{"compound": "ZrSe2S", "space_group": "P2_1/m", "method": "r2SCAN+rVV10", "net spin moment [Bohr magnetons per atom]": 0.00}
{"compound": "Ti5NiN", "space_group": "C2/m", "method": "r2SCAN meta-GGA", "remark": "the magnetic order is undecided", "net spin moment [Bohr magnetons per atom]": 0.05}